Task: estimate the r2SCAN on r2SCAN+rVV10 geometries result for a surface Si atom (bonded to 3 C, and to O of the adsorbate; level with the adsorbate-free surface's top heavy atom; one of 2 alike) beside reacted O2 (split into 2 × OH (with H from the slab, on Si)) on (0001) face of SiC (4H polytype) in which every outermost silicon atom carries one hydrogen atom (1.02 nm⁻² coverage) (remark: other products may be lower).
Answer: Bader charge of Si (ground state) 2.89 e, Bader charge of Si (with the core hole, counting its charge) 2.13 e and range of the initial-state Si 2p3/2 shifts over the like atoms (highest less lowest) 0.20 eV